{"compound": "amorphous indium gallium oxide with an atomic In:Ga ratio of 2:1", "system": "O atom (of a hydroxyl; neighbours Ga at 1.92 Å (which has 5 O), In at 2.11 Å (6 O); H at 0.967 Å; 0.97 Å from the defect) at interstitial H (charge -1; as a hydroxyl; nearest metals Ga at 2.4 Å, In at 2.6 Å, In at 2.6 Å, Ga at 2.8 Å and In at 2.9 Å)", "method": "LAK on r²SCAN geometries", "remark": "such values missed their lab check; a learned potential made the glass; metals trap two of the electrons, and in HSE06 such forms are almost never as stable as charge +1", "NQCC C_Q for ¹⁷O [MHz]": -7.15, "asymmetry parameter of the nuclear quadrupole interaction": 0.68}
{"compound": "amorphous InGaZnO_x (In/Ga/Zn molar ratio 4/2/3)", "system": "O atom (bonded to 1 In and 2 Zn; 3.71 Å from the defect) at an O vacancy holding one H (charge -1; as H on metal; the missing O was bonded to 2 In and 2 Zn; nearest metals Zn at 1.8 Å, Zn at 1.9 Å, In at 2.1 Å, In at 2.5 Å and Zn at 3.6 Å)", "method": "HSE06 on r²SCAN geometries", "remark": "such values missed their lab check; a learned potential made the glass; it may ionize in a larger cell; metals trap two of the electrons, and in HSE06 such forms are almost never as stable as charge +1", "NQCC C_Q for ¹⁷O [MHz]": 5.26}